KNa2Au3SbP [R3m] / SOGGA / elastic stiffness c44 17.64 GPa / isotropic Poisson ratio (VRH) 0.299 / polycrystalline longitudinal sound velocity 2.753 km/s / S-wave velocity of the polycrystalline material 1.475 km/s / elastic-constant Debye temperature TD 170.4 K
BaAgZn2 [R-3m] / PET-OMAD-S (machine-learned potential) / elastic stiffness c44 8.35 GPa / isotropic Poisson ratio (VRH) 0.351 / polycrystalline longitudinal sound velocity 3.045 km/s / S-wave velocity of the polycrystalline material 1.458 km/s / elastic-constant Debye temperature TD 167.9 K